Formula & System & Functional & Remark & Zn 1s binding energy shift without final-state effects, relative to the Zn average in the defect-free film [eV] & Defect-induced initial-state shift in the Zn 1s binding energy of the same atom [eV] \\
\hline
amorphous InGaZnO4 & Zn atom (bonded to 4 O; 3.18 Å from the defect) at interstitial H (charge -1; as H on metal; nearest metals Zn at 1.7 Å, In at 1.8 Å, Zn at 2.8 Å, In at 2.8 Å and Ga at 2.9 Å) & r²SCAN & not checked against measurements; a learned potential made the glass; usually not the lowest form at this charge; without the cell's charged background, about 0.2 eV higher per unit of positive charge; with the core hole its sign may differ & -0.51 & -0.10 \\